the aqueous conversion of [CrO2Cl2(H2O)2] (octahedral, singlet) to [CrO2Cl2] (tetrahedral, singlet) (balanced by liquid water) was studied in ωB97M-V/SMD//B3LYP-D4 with 12 explicit outer waters and a learned potential's vibrations (remark: not checked against measurements; unsure by about 10 kJ/mol), where its standard Gibbs energy change at 25 °C equals 18.0 kJ/mol.